Simulation summary

| Compound | Space group | Functional | Bulk elastic modulus [GPa] |
|---|---|---|---|
| Co8Sn | I4/mmm | r2SCAN | 181 |
| BaLaAgS₃ | #62 | r2SCAN+rVV10 | 49 |
| FeZrF₆ | #2 | r2SCAN+U | 8 |
| LaNi₂ | #191 | r2SCAN | 92 |
| CaLa₂Mg₃ | #123 | r2SCAN | 31 |
| YCr₂MoO₆ | #146 | r2SCAN+U | 185 |
| CoNi₂Ga₆ | #164 | r2SCAN | 122 |
| Mg4Zn2In5 | P2/m | r2SCAN | 50 |
| ScTi2Co2 | I4/mmm | r2SCAN | 139 |
| Cs3Cr2Br9 | P63/mmc | r2SCAN+U+rVV10 | 15 |
| MnCo₂Zn₂ | #166 | r2SCAN | 136 |
| Na₂PtO₂ | #71 | r2SCAN | 79 |
| PtTe₂ | #63 | r2SCAN+rVV10 | 68 |
| CrV(PO₄)₂ | #1 | r2SCAN+U | 162 |
| C7H9N2NaO6 | P-1 | r2SCAN+rVV10 | 24 |
| ScMg₅Pd₄ | #123 | r2SCAN | 83 |